DFT results

Task: estimate the DFT (r2SCAN) result for an O atom (bonded to 1 In, 1 Ga and 1 Zn; 2.98 Å from the defect) at an O vacancy (charge 0; the missing O was bonded to 1 In, 1 Ga and 2 Zn; nearest metals Ga at 1.6 Å, Zn at 1.9 Å, Zn at 2.5 Å, In at 2.5 Å and Ga at 3.5 Å) in amorphous InGaZnO4 (cooled at 3 K/ps) (remark: such values missed their lab check; a learned potential made the glass).
Answer: oxygen-17 quadrupolar coupling C_Q 4.92 MHz and ηQ 0.80